compound & space group & functional & mean atoms-in-molecules (AIM) basin volume for Mg [Å^3] & mean atoms-in-molecules (AIM) basin volume for Ga [Å^3] & mean atoms-in-molecules (AIM) basin volume for Al [Å^3] \\
\hline
Mg2GaAl & P21/m & DFT (r2SCAN) & 7.6 & 37.9 & 28.4 \\